According to rVV10, AtO₂Sb in #63 (biaxially strained by +2% in the (001) plane, cell otherwise fixed) (remark: doubtful) has an electronic density of states near the Fermi level (within about 0.2 eV) of 0.578 states/eV per atom. At the optB88-vdW level, Al₃Rh₂ in #139 shows an electronic density of states near the Fermi level (within about 0.2 eV) of 0.550 states/eV per atom.